optPBE-vdW predicts that rutile GeO2 (P42/mnm) has a total energy with respect to the C2/m structure of -134.2 meV per atom.

LDA predicts that SbSe2 (P-3m1) (remark: doubtful: it includes the strain energy of another functional's geometry) has a total energy with respect to the C2/m structure of 39.02 meV per atom.

r2SCAN predicts that perovskite LuGaO3 (Pnma) has a total energy with respect to the C2/m structure of -130.5 meV per atom.

HSE06 predicts that orthorhombic Sn2Cu2Ca (Cmcm, #63) (remark: doubtful: it includes the strain energy of another functional's geometry) has a total energy with respect to the C2/m structure of 39.97 meV per atom.

MACE-MPA-0 (machine-learned potential) gives AsSb (P63mc) (remark: doubtful: it includes the strain energy of another functional's geometry) a total energy with respect to the C2/m structure of 137.5 meV per atom.

TM predicts that rhombohedral Mo3Ta4 (R3m, #160) (remark: doubtful: it includes the strain energy of another functional's geometry) has a total energy with respect to the C2/m structure of 59.81 meV per atom.

r2SCAN gives fluorite-type SiO2 (Fm-3m) a total energy with respect to the C2/m structure of 1148 meV per atom.

LDA (VWN) gives orthorhombic IrTi5 (Cmmm, #65) (remark: doubtful: it includes the strain energy of another functional's geometry) a total energy with respect to the C2/m structure of -6.24 meV per atom.

optB88-vdW predicts that tetragonal CrNb3 (P4/mmm, #123) (remark: doubtful: it includes the strain energy of another functional's geometry) has a total energy with respect to the C2/m structure of -16.54 meV per atom.

LDA predicts that α-oxygen (O) (started as C2/c) (remark: doubtful: it includes the strain energy of another functional's geometry) has a total energy with respect to the C2/m structure of -5.76 meV per atom.

TPSS gives rhombohedral scandia (R-3, #148) (remark: doubtful: it includes the strain energy of another functional's geometry) a total energy with respect to the C2/m structure of 6.59 meV per atom.

LDA (VWN) gives hexagonal titanium disulfide (P6_3/mmc, #194) (remark: doubtful: it includes the strain energy of another functional's geometry) a total energy with respect to the C2/m structure of -32.88 meV per atom.

WC gives rhombohedral CoRh (R-3m, #166) (remark: doubtful: it includes the strain energy of another functional's geometry) a total energy with respect to the C2/m structure of 13.77 meV per atom.

AM05 gives hexagonal SrHOCl (P6_3mc, #186) (remark: doubtful: it includes the strain energy of another functional's geometry) a total energy with respect to the C2/m structure of -5.94 meV per atom.

PBEsol predicts that diamond (carbon) has a total energy with respect to the C2/m structure of -169.3 meV per atom.

TPSS gives tetragonal YO2 (P4_2/mnm, #136) (remark: doubtful: it includes the strain energy of another functional's geometry) a total energy with respect to the C2/m structure of 505.3 meV per atom.

LDA (VWN) predicts that orthorhombic Cu5Rh (Amm2, #38) (remark: doubtful: it includes the strain energy of another functional's geometry) has a total energy with respect to the C2/m structure of 20.43 meV per atom.

OFR2 predicts that rhombohedral trizinc diantimonide (R-3c, #167) (remark: doubtful: it includes the strain energy of another functional's geometry) has a total energy with respect to the C2/m structure of 55.16 meV per atom.

B1WC gives monoclinic SbS2 (C2/m, #12) (started as C2) (remark: doubtful: it includes the strain energy of another functional's geometry) a total energy with respect to the C2/m structure of 0.02 meV per atom.

SevenNet-l3i5 (machine-learned potential) gives A-type gadolinia a total energy with respect to the C2/m structure of 12.37 meV per atom.

HSE06+D3(BJ) gives CdI2-type SiS2 (P-3m1) (remark: doubtful: it includes the strain energy of another functional's geometry) a total energy with respect to the C2/m structure of -130.8 meV per atom.

TM gives cubic copper monosulfide (F-43m, #216) (remark: doubtful) a total energy with respect to the C2/m structure of 14.81 meV per atom.

MACE-MPA-0 (machine-learned potential) predicts that tetragonal scandium dioxide (I4_1/amd, #141) has a total energy with respect to the C2/m structure of 280.9 meV per atom.

RPA@r²SCAN predicts that trigonal AsS2 (P-3m1, #164) (remark: doubtful: it includes the strain energy of another functional's geometry) has a total energy with respect to the C2/m structure of 103.0 meV per atom.